## wurtzite MgTe (P63mc)
DFT (PBEsol) results
lowest optical-branch frequency at the BZ center (negative for an imaginary mode): 36.29 cm⁻¹
lattice thermal conductivity (κ_xx + κ_yy + κ_zz)/3 at 300 K: 8.717 W m⁻¹ K⁻¹
lattice thermal conductivity perpendicular to the c axis at 300 K: 8.144 W m⁻¹ K⁻¹
κ_L,c(300 K): 9.863 W m⁻¹ K⁻¹
direction-averaged lattice contribution to the thermal conductivity at 300 K with every element isotopically pure: 8.964 W m⁻¹ K⁻¹

## Cu3ZnBe2 (P-3m1)
PET-OMAD-S (machine-learned potential) results
K_0: 135 GPa

## antifluorite Rb2Te (Fm-3m)
GW (G0W0 from PBE) results
calculated E_g: 3.38 eV
lab value: Rb2Te (phase not stated): band gap = 3.3 eV

## delafossite CuGaO2 (R-3m), +1.2% uniaxial strain along [0001]
DFT (PBEsol) results
strain averaged over the two transverse directions: -0.370 %